The reaction Si-O + HF → Si-F + H-O of one molecule with one Si-O bond in glassy SiO2 of low density (at one 1.62 Å bond picked as typical, with the attacked Si bonded to 4 O, and the leaving O to 2 Si at an angle of 129° to the bond) was studied in r2SCAN+rVV10 (remark: barely checked against measurements; the glass is a bond-switching model; probably about 0.2 eV too low, to judge by coupled cluster on molecules), where its barrier height ΔE‡ relative to the infinitely separated molecule and glass equals 0.85 eV and its ΔE‡ relative to the molecule's lowest minimum beside the bond equals 1.30 eV.